Simulation summary

We ran DFT-r2SCAN on LaNi2Ga (Pmma) and found that its interband ε2 (0.5 eV) is 88, its interband ε2 (0.75 eV) is 66, its interband ε2 (1 eV) is 40, its interband ε2 (1.25 eV) is 30, its interband ε2 (1.5 eV) is 23 and its interband ε2 (2 eV) is 16.

When Y2RhZn2 (C2/c) is calculated with DFT-r2SCAN, the interband ε2 (3 eV) is 12 and the interband ε2 (5 eV) is 5.2.

When CaAl3Ge (I4mm) is calculated with DFT-r2SCAN, the interband ε2 (0.5 eV) is 29, the interband ε2 (0.75 eV) is 23, the interband ε2 (1 eV) is 25, the interband ε2 (1.25 eV) is 26, the interband ε2 (1.5 eV) is 25 and the interband ε2 (2 eV) is 24.

When SrNiZn2Ga (Imm2) is calculated with DFT-r2SCAN, the interband ε2 (0.5 eV) is 52, the interband ε2 (0.75 eV) is 44, the interband ε2 (1 eV) is 29, the interband ε2 (1.25 eV) is 23, the interband ε2 (1.5 eV) is 16 and the interband ε2 (2 eV) is 15.

When W2IrPt (Pmm2) is calculated with DFT-r2SCAN, the interband ε2 (0.5 eV) is 39, the interband ε2 (0.75 eV) is 36, the interband ε2 (1 eV) is 38, the interband ε2 (1.25 eV) is 30, the interband ε2 (1.5 eV) is 26 and the interband ε2 (2 eV) is 20.

When SrPdN (P42/mmc) is calculated with DFT-r2SCAN, the interband ε2 (3 eV) is 5.4 and the interband ε2 (5 eV) is 5.2.

We ran DFT-r2SCAN on Y3Ga (Immm) and found that its interband ε2 (0.5 eV) is 58, its interband ε2 (0.75 eV) is 44, its interband ε2 (1 eV) is 30, its interband ε2 (1.25 eV) is 21, its interband ε2 (1.5 eV) is 19 and its interband ε2 (2 eV) is 19.

We ran DFT-r2SCAN on SmRu4B4 (I41/acd) and found that its interband ε2 (0.5 eV) is 38, its interband ε2 (0.75 eV) is 23, its interband ε2 (1 eV) is 28, its interband ε2 (1.25 eV) is 35, its interband ε2 (1.5 eV) is 32 and its interband ε2 (2 eV) is 28.

When Hf3ZrZnGa11 (P4mm) is calculated with DFT-r2SCAN, the interband ε2 (0.5 eV) is 30, the interband ε2 (0.75 eV) is 25, the interband ε2 (1 eV) is 28, the interband ε2 (1.25 eV) is 31, the interband ε2 (1.5 eV) is 30 and the interband ε2 (2 eV) is 36.

We ran r2SCAN+rVV10 on Ca8As5S (I-4) and found that its interband ε2 (0.5 eV) is 17, its interband ε2 (0.75 eV) is 4.8, its interband ε2 (1 eV) is 3.1, its interband ε2 (1.25 eV) is 1.9, its interband ε2 (1.5 eV) is 0.68 and its interband ε2 (2 eV) is 0.13.

We ran r2SCAN+rVV10 on LiSbPo2 (C2/c) and found that its interband ε2 (0.5 eV) is 33, its interband ε2 (0.75 eV) is 33, its interband ε2 (1 eV) is 36, its interband ε2 (1.25 eV) is 35, its interband ε2 (1.5 eV) is 26 and its interband ε2 (2 eV) is 36.

When BiIrS2 (R-3m) is calculated with DFT-r2SCAN, the interband ε2 (0.5 eV) is 9.5, the interband ε2 (0.75 eV) is 5.7, the interband ε2 (1 eV) is 4.6, the interband ε2 (1.25 eV) is 6.1, the interband ε2 (1.5 eV) is 10 and the interband ε2 (2 eV) is 12.

We ran DFT-r2SCAN on Pd6ZnBi (P4/mmm) and found that its interband ε2 (0.5 eV) is 35, its interband ε2 (0.75 eV) is 36, its interband ε2 (1 eV) is 41, its interband ε2 (1.25 eV) is 44, its interband ε2 (1.5 eV) is 46 and its interband ε2 (2 eV) is 34.

When SrRhC2 (Amm2) is calculated with DFT-r2SCAN, the interband ε2 (3 eV) is 10 and the interband ε2 (5 eV) is 5.5.

When Au5Sn2Sb2 (C2/m) is calculated with r2SCAN+rVV10, the interband ε2 (0.5 eV) is 90, the interband ε2 (0.75 eV) is 55, the interband ε2 (1 eV) is 41, the interband ε2 (1.25 eV) is 36, the interband ε2 (1.5 eV) is 28 and the interband ε2 (2 eV) is 25.

We ran DFT-r2SCAN on Ni4InSb12 (Im-3) and found that its interband ε2 (0.5 eV) is 90, its interband ε2 (0.75 eV) is 54, its interband ε2 (1 eV) is 37, its interband ε2 (1.25 eV) is 31, its interband ε2 (1.5 eV) is 32 and its interband ε2 (2 eV) is 29.